Computed values

| compound | system | theory | shortest bond from adsorbate Pt to surface Pt [Å] | nearest surface Pt distance from adsorbate C [Å] | length of the longest C-C bond within the adsorbed species [Å] | longest platinum-oxygen bond length in the adsorbate [Å] | longest carbon-oxygen bond length in the adsorbate [Å] |
|---|---|---|---|---|---|---|---|
| Pt(CH3C(O)CHC(CH2)O)(acac) adsorbed on Pt(111) | acac: acetylacetonate | rev-vdW-DF2 | 2.79 | 2.10 | 1.52 | 2.01 | 1.33 |